Calculated properties

hybrid DFT (HSE06) run on Be₄SbAsN₆ in Cm, monoclinic finished: volume per atom = 9.1 Å³ per atom
AM05 run on LaCuGa₆ in P4/mmm, tetragonal finished: calculated bandgap = 0.00 eV